Computed values

α-cristobalite SiO2(101) with 4.9 single silanols per nm², band of the bend of OH bonded to Ge (one mode per cell) at the reacting site before the step Ge-O-H* + Hf(NMe2)4 → Ge-O-Hf(NMe2)3* + HNMe2 (earlier: GeCl4 binds at O-H and loses Cl as HCl, then H2O replaces the grafted group's Cl with OH, releasing HCl (three times)), 1.6 nm² cell by rev-vdW-DF2 (remark: not checked against measurements) → infrared intensity per cell for polarization perpendicular to the surface 2.8 km/mol